{"compound": "orthorhombic Sr2CuPAs", "space_group": "Cmc2_1", "method": "SevenNet-0 (machine-learned potential)", "volume [Å³/atom]": 27}